First-principles data

diamond-cubic Ge (Fd-3m), Bi on Ge's site next to Ga on Ge's site, in its lowest form at each charge by HSE06 -> formation energy change ΔE<sub>form</sub> of the defect in charge state 0 for a -1.5% hydrostatic change in cell volume 112 meV, formation energy change ΔE<sub>form</sub> of the defect in charge state 0 for a +1.5% hydrostatic change in cell volume -109 meV, strain-induced change in formation energy of the defect in charge state 0, most favourable orientation, (001) biaxial strain of -2% 193 meV, strain-induced change in formation energy of the defect in charge state 0, most favourable orientation, (001) biaxial strain of +2% -192 meV, formation energy at -1% strain under [110] uniaxial stress relative to the unstrained crystal, charge state 0, energetically most favourable orientation 46 meV, formation energy at +1% strain under [110] uniaxial stress relative to the unstrained crystal, charge state 0, energetically most favourable orientation -48 meV
amorphous oxide of Ga and Zn in the atomic ratio 1:1, Ga atom (bonded to 4 O at 1.79 to 1.92 Å), quenched, defect-free, sample ID 6 by LAK on r2SCAN geometries (remark: such values missed their lab check; a learned potential made the glass) -> C_Q(⁷¹Ga) -24.9 MHz
amorphous indium gallium zinc oxide with an atomic ratio of In:Ga:Zn = 3:1:1, Ga atom (bonded to 5 O; to 4 O without the defect; 3.60 Å from the defect) at an O vacancy with one H 2.8 Å away (charge -1; as H on metal; the missing O was bonded to 3 In; the metals nearest to the vacant site are In at 1.6 Å, In at 1.8 Å, In at 2.3 Å, In at 3.2 Å and Ga at 3.6 Å) by HSE06 on r2SCAN geometries (remark: such values missed their lab check; a learned potential made the glass; it may ionize in a larger cell; metals trap two of the electrons, and in HSE06 such forms are almost never as stable as charge +1) -> C_Q(⁷¹Ga) -8.3 MHz
amorphous indium gallium zinc oxide with an atomic ratio of In:Ga:Zn = 5:1:3, Ga atom (bonded to 4 O at 1.82 to 1.89 Å), quenched, defect-free, sample ID 6 by r2SCAN with semicore states (remark: such values missed their lab check; a learned potential made the glass) -> C_Q(⁷¹Ga) 23.2 MHz